DFT results

Rh_i in alpha-Al2O3 (charge +2, spin 1/2, about Ci symmetry, nucleus: O with 4 Al at 1.88 to 2.08 Å and 1 Rh at 2.16 Å, 2.16 Å from the atom with the most spin, mean of 2 alike) was studied in DD-PBE0 on HSE06 geometries, where its a_iso(¹⁷O) equals -85.3 MHz, its ¹⁷O anisotropic hfi parameter (A∥ − a)/2 equals -20.7 MHz, its CQ(¹⁷O) equals 1.92 MHz and its spin density integrated over the atom's Voronoi cell equals 0.117 electrons.